We ran HSE on the Cd_Ti defect in tetragonal strontium titanate (I4/mcm) (charge -1, spin 1/2, about C1 symmetry, nucleus: Sr with 11 O at 2.45 to 2.96 Å, 2.81 Å from the atom with the most spin) (remark: this charge is never the stable one; some of the distortion may be the host's own; the isotropic part lacks core polarization) and found that its ⁸⁷Sr hyperfine principal value A_1 (ordered by increasing magnitude) is 3.46 MHz, its principal HFCC A(⁸⁷Sr), intermediate in magnitude is 3.81 MHz and its ⁸⁷Sr principal hyperfine coupling constant of largest magnitude is 4.11 MHz.